DFT results

formula  space group  case  functional  result
α-GaN  -  Mn$_{Ga}$, charge 0, spin 2, about C3v symmetry, nucleus: Ga with 4 N at 1.94 to 1.97 Å, 3.17 Å from the atom with the most spin, mean of 3 alike  PBEsol on HSE06 geometries  e²qQ/h for ⁶⁹Ga 7.60 MHz; Voronoi spin population of the atom 0.012 electrons
monoclinic Ga$_2$O$_3$  -  (V$_{O}$ + N$_{O}$) complex, charge +2, spin 1/2, on the O site with 4 Ga at a mean 2.01 Å and the O site with 3 Ga at a mean 1.87 Å, about C1 symmetry, nucleus: Ga with 3 O at 1.84 to 1.87 Å and 1 N at 1.89 Å, 1.89 Å from the atom with the most spin  HSE06  e²qQ/h for ⁶⁹Ga 13.1 MHz; η 0.61; Voronoi spin population of the atom -0.001 electrons; spin-up minus spin-down s occupation in the atom's PAW sphere -0.007 electrons; net p-electron spin within the atom's projector augmented-wave sphere -0.009 electrons; d-projected spin magnetization within the atom's PAW sphere 0.009 electrons
InGaZnO4  P2/m  vanadium (V, which isn't a vacancy) on Ga's site, Ga and Zn ordered in rows, charge +1, spin 1/2, about Cs symmetry, nucleus: Ga with 4 O at 1.85 to 1.87 Å, 3.23 Å from the atom with the most spin  HSE06  e²qQ/h for ⁶⁹Ga 6.65 MHz; η 0.41; Voronoi spin population of the atom 0.000 electrons